First-principles data

| formula | case | theory | remark | initial-state chemical shift of the O 1s binding energy from its mean in the defect-free film [eV] | initial-state O 1s core-level binding energy shift relative to the same atom in the defect-free structure [eV] |
|---|---|---|---|---|---|
| amorphous InGaZnO4 of low density (4.75 g/cm³) | O atom (bonded to 1 In, 1 Ga and 2 Zn; 3.14 Å from the defect) at an O vacancy holding two H (charge 0; as two H on metals; the missing O was bonded to 2 In and 1 Ga; nearest metals Ga at 1.9 Å, In at 2.3 Å, In at 2.3 Å, In at 3.5 Å and Zn at 4.0 Å) | DFT-r2SCAN | not checked against measurements; a learned potential made the glass; with the core hole its sign may differ | 0.01 | -0.11 |